formula & symmetry & system & method & remark & volume [Å3/atom] \\
\hline
Cs2RuZnC6N6 & Fm-3m, no. 225 & - & DFT-PBEsol & - & 18 \\
Ti5Ru3 & P4/mmm, no. 123 & - & DFT-r2SCAN & - & 15 \\
HfOHI & R-3m, no. 166 & - & r²SCAN+D3(BJ) & - & 16 \\
ScGaAl2N4 & P3m1 & -1% uniaxial strain along [0001] & MACE-MPA-0 (machine-learned potential) & - & 12 \\
Sr2SBr2 & C2/m, no. 12 & - & rVV10 & - & 33 \\
CaYAg2Ge2 & P-3m1, no. 164 & - & HSEsol & - & 21 \\
HfTiS4 & P-3m1 & - & r²SCAN+rVV10 & - & 21 \\
NbMoSSe3 & P3m1, no. 156 & - & rev-vdW-DF2 & - & 21 \\
Co2NbSi2 & I4/mmm, no. 139 & - & DFT (LDA) & - & 12 \\
AlB2As3 & Imm2, no. 44 & - & DFT-r2SCAN & - & 16 \\
inverse Heusler Mn2RuSn & F-43m & - & DFT (LDA) & doubtful & 14 \\
Ca3AgGa2 & P4/mmm & - & HSEsol & - & 24 \\